fluorinated monoclinic HfO2(001), with 7.6 bridging F per nm², after adsorbing 1.9 HF per nm², 1.05 nm² cell by r2SCAN+rVV10 (remark: the starting surface has a lower form) => avg. Bader partial charge prior to modification, surface Hf binding 1 added F 2.72 e, mean net atomic charge (Bader) after modification, surface Hf with 1 added F neighbors 2.82 e, average intact back-bond distance to F and O prior to modification, for surface Hf subsequently coordinated by 1 added F 2.071 Å, average intact back-bond distance to F and O on the modified surface, for surface Hf coordinated by 1 added F 2.151 Å